Computed values

Within r²SCAN, the perfect 60° dislocation in ZnTe (space group F-43m) (Burgers vector 1/2⟨110⟩, line along ⟨110⟩, glide plane (111), core structure: glide set, with a 5/7 ring and a single period, dipole array with cores 21 Å apart) (remark: the same calculation in HSE06 missed its lab check; the cell has little or no gap, so it may not be converged) is found to have a highest occupied electronic state of the two cores, referenced to the bulk valence band edge (bulk E_g = 1.8 eV) of 0.73 eV and an energy of the lowest empty state with respect to the top of the bulk valence band, taken over both cores, at a bulk energy gap of 1.8 eV of 0.77 eV.
The Frank partial at the edge of a vacancy-type faulted loop in BAs (space group F-43m, #216) ((111) stacking fault bounded by 1/3⟨111⟩ partials running along ⟨110⟩, minimum-energy core found, arrayed dipoles with a core-to-core spacing of 14 Å) was studied in HSE06 on r2SCAN geometries (remark: this method missed its lab check), where its highest occupied electronic state of the two cores, referenced to the bulk valence band edge (bulk E_g = 1.84 eV) equals 0.08 eV and its energy of the lowest empty state with respect to the top of the bulk valence band, taken over both cores, at a bulk energy gap of 1.84 eV equals 1.20 eV.
The sessile 1/6⟨20-23⟩ partial bounding an I1 basal stacking fault in ZnO (space group P6₃mc, #186) (b = 1/6⟨2-203⟩, line direction ⟨11-20⟩, stacking fault on (0001), lowest-energy core structure found, dislocation dipole array with core separation 13 Å) was studied in HSE06 on r2SCAN geometries (remark: this method missed its lab check), where its highest occupied electronic state of the two cores, referenced to the bulk valence band edge (bulk E_g = 2.54 eV) equals 1.01 eV and its energy of the lowest empty state with respect to the top of the bulk valence band, taken over both cores, at a bulk energy gap of 2.54 eV equals 2.27 eV.
Within dielectric-dependent r2SCAN hybrid on r2SCAN geometries, the threading mixed (a+c) dislocation in GaN (space group P63mc) (Burgers vector 1/3⟨11-23⟩, line along [0001], glide plane (1-100), lowest core structure found, dipole array with cores 17 Å apart) (remark: the same calculation in HSE06 missed its lab check) is found to have an E_HOMO − E_VBM(bulk), with bulk E_g = 3.7 eV of 0.49 eV and an E_LUMO − E_VBM(bulk) (bulk E_g = 3.7 eV) of 3.26 eV.
The basal 90° Shockley partial in InN (space group P63mc) (Burgers vector 1/3⟨1-100⟩, line along ⟨11-20⟩, glide plane (0001), lowest core structure found, dipole array with cores 12 Å apart) was studied in LAK on r2SCAN geometries (remark: the same calculation in HSE06 missed its lab check; the cell has little or no gap, so it may not be converged; bands overlap or are partly filled), where its highest occupied electronic state of the two cores, referenced to the bulk valence band edge (bulk E_g = 0.23 eV) equals 1.08 eV and its energy of the lowest empty state with respect to the top of the bulk valence band, taken over both cores, at a bulk energy gap of 0.23 eV equals 1.10 eV.
The perfect dislocation of pure screw character in AlP (space group F-43m, #216) (Burgers vector 1/2⟨110⟩, line along ⟨110⟩, core structure: shuffle set, in the middle of a six-membered ring, dipole array with cores 19 Å apart) was studied in r²SCAN (remark: the same calculation in HSE06 missed its lab check), where its E_HOMO − E_VBM(bulk), with bulk E_g = 1.92 eV equals 0.26 eV and its E_LUMO − E_VBM(bulk) (bulk E_g = 1.92 eV) equals 1.81 eV.
Within HSE06 on r2SCAN geometries, the perfect 60° dislocation in Ge (space group Fd-3m) (Burgers vector 1/2⟨110⟩, line along ⟨110⟩, glide plane (111), core structure: glide set, with a 5/7 ring and its core atoms paired along the line, dipole array with cores 20 Å apart) (remark: this method missed its lab check; the cell has little or no gap, so it may not be converged) is found to have an E_HOMO − E_VBM(bulk), with bulk E_g = 0.77 eV of 0.15 eV and an E_LUMO − E_VBM(bulk) (bulk E_g = 0.77 eV) of 0.31 eV.
Within HSE06 on r2SCAN geometries, the 90-degree Shockley partial in SiC (space group F-43m, #216) (Burgers vector 1/6⟨112⟩, line along ⟨110⟩, glide plane (111), core structure: glide set, with the double-period reconstruction, dipole array with cores 15 Å apart) (remark: this method missed its lab check) is found to have a highest occupied electronic state of the two cores, referenced to the bulk valence band edge (bulk E_g = 2.23 eV) of 0.55 eV and an energy of the lowest empty state with respect to the top of the bulk valence band, taken over both cores, at a bulk energy gap of 2.23 eV of 2.29 eV.
Within r²SCAN, the 30-degree Shockley partial in ZnSe (space group F-43m, #216) (Burgers vector 1/6⟨112⟩, line along ⟨110⟩, glide plane (111), core structure: glide set, unreconstructed, dipole array with cores 19 Å apart) (remark: the same calculation in HSE06 missed its lab check) is found to have a highest occupied electronic state of the two cores, referenced to the bulk valence band edge (bulk E_g = 1.88 eV) of 0.74 eV and an energy of the lowest empty state with respect to the top of the bulk valence band, taken over both cores, at a bulk energy gap of 1.88 eV of 1.78 eV.
Within HSE06 on r2SCAN geometries, the pure-edge Lomer dislocation with b = a/2⟨110⟩ in C (space group Fd-3m, #227) (Burgers vector 1/2⟨110⟩, line along ⟨110⟩, glide plane (001), core structure: 5/7 ring, dipole array with cores 12 Å apart) (remark: this method missed its lab check; the crystal between the cell's cores is strongly sheared) is found to have an E_HOMO − E_VBM(bulk), with bulk E_g = 5.29 eV of 0.03 eV and an E_LUMO − E_VBM(bulk) (bulk E_g = 5.29 eV) of 4.49 eV.